| Compound | Symmetry | Case | Method | Result |
|---|---|---|---|---|
| Zr5Al3C | P63/mcm, no. 193 | - | r2SCAN meta-GGA | density of states within about 0.4 eV of the Fermi level 0.714 states/eV per atom |
| Fe7Pt2Co5 | P4/mmm, no. 123 | at 3 GPa | r2SCAN meta-GGA | density of states within about 0.4 eV of the Fermi level 0.521 states/eV per atom; spin polarisation near the Fermi level -51.53 %; largest spin moment on one atom 3.082 μB |
| Ca2Se3 | P-1, no. 2 | - | DFT (PBEsol) | bulk modulus 46 GPa |
| Y2FeC | Immm, no. 71 | spins alternating (001) planes | r2SCAN+SOC | net moment 0.0 μB/atom |